A neutral oxygen vacancy (site 2 of 4) in K3Ta2NbO9 (P4/mmm) (calculated in a cell of 30 atoms) was studied in PBEsol (remark: doubtful: the moment doesn't fit the electron count, so bands are partly filled on this k-mesh), where its calculated widest gap in the density of states around EF equals 1.804 eV and its calculated HOMO-LUMO gap equals 0.000 eV.